First-principles data

Crystal, Case, Method, Remark, Bader effective charge of fluorine in the ground state [e], "Bader charge on F in the core-hole state, including the charge of the hole [e]", Core-hole-induced increase in the adsorbate's Bader electron count (overestimates CT)
pristine monoclinic HfO₂(001), "F atom (bonded to 2 Hf of the surface) of reacted BF3 (split into BF2 (on Hf and O) and F (on Hf)), areal coverage of 0.95 per square nanometer", r²SCAN on r²SCAN+rVV10 geometries, "the surface is metastable, as it has a lower form; other products may be lower", -0.74, 0.00, 0.24